Simulation summary

compound	system	theory	remark	result
bare α-Al2O3(0001) treated so that O is replaced by 2 F (2.9 per nm²)	recoil ejection of F from the surface, F atom 0.32 Å below the topmost atom, with 2 F-Al bonds to the surface, recoil along the outward surface normal, 1.37 nm² cell, 0 K	r2SCAN molecular dynamics	not checked against measurements; the fragment may still share charge with the slab where its flight was stopped	min. recoil energy required for ejection 9.78 eV; ratio of the recoil energy threshold to the removal energy with atoms held fixed 1.27
(001) face of monoclinic HfO2, reconstructed while bare and then modified by O-to-S exchange at 8.5 per nm²	recoil ejection of HfS4 from the surface, whole HfS4 group kicked away from the surface along its normal, ligands shared with neighbours included, 2 Hf-O and 7 S-Hf surface bonds, Hf 1.38 Å below the topmost atom, 1.06 nm² slab cell at 0 K	r2SCAN molecular dynamics	not checked against measurements; may be off, as the trajectory didn't conserve energy well; the threshold for a recoil of one of its atoms alone could be quite different	recoil threshold Eth, Hf removed as HfS2 16.9 eV